DFT results

BaTi$_5$O$_{11}$ (barium pentatitanate) in No. 14, (011) slab
functional: r²SCAN+rVV10
IP: 7.38 eV

Cu$_4$Dy$_4$K$_2$Se$_9$ in No. 12, (20-1) slab
functional: r²SCAN
remark: 4f levels left out
IP: 3.14 eV

BiCsHg$_2$ in No. 62, (001) slab
functional: r²SCAN
IP: 2.43 eV

N$_4$Sr$_4$Zr in No. 2, (011) slab
functional: r²SCAN
IP: 1.93 eV

α-cesium perrhenate in No. 141, (112) slab
functional: r²SCAN
IP: 7.88 eV

La2ZnTiO6 in P21/c, (010) surface
functional: r²SCAN+rVV10
IP: 6.04 eV

Ba$_2$Ge in No. 62, (001) slab
functional: r²SCAN
IP: 1.99 eV

chalcopyrite As$_2$MgSn in No. 122, (110) slab
functional: r²SCAN+rVV10
IP: 5.43 eV